DFT results

InAl3AsPSb2 (space group Pmm2) by LDA => mixing enthalpy with respect to Pmm2 InAl$_{3}$As$_{2}$Sb$_{2}$ and Pmm2 InAl$_{3}$P$_{2}$Sb$_{2}$ 0.663 meV atom⁻¹, m$_{h}$* (harmonic average over directions) 0.176 mₑ, highest Gamma-point phonon wavenumber of the calculated cell 393.1 cm⁻¹